At the DFT (r2SCAN) level, C_N in TiN (titanium nitride) (1 in 16) shows a lattice parameter a of 4.245 Å, a mean dopant-site bond length (CN = 6) of 2.103 Å and a per-atom volume change ΔV/V0 of 0.363 %.
At the PET-OMat-S (machine-learned potential) level, Hf5CP2N2 [Cm] shows a cell volume per atom of 14 Å³/atom.
At the DFT (LDA) level, ordered CdSe0.5Te0.5 [P3m1] (remark: doubtful: it includes the strain energy of another functional's geometry) shows a ΔHf of -0.4 eV atom⁻¹.
According to DFT (r2SCAN), Pb2SSe [R-3m] has a lattice parameter a of 4.297 Å and a cell parameter along the c axis of 21.05 Å.